Simulation summary

Compound & Symmetry & Method & Relative energy of the lowest competing CSP structure (this crystal = 0) [meV/atom] \\
\hline
MgBe5N4 & R3m & a search for other structures (r2SCAN, from learned potentials' guesses) & 26 \\
Sc2VON2 & P-3m1 & a search for other structures (r2SCAN, from learned potentials' guesses) & 157 \\
Cs2ZnSn & Cmcm & a search for other structures (r2SCAN, from learned potentials' guesses) & 7 \\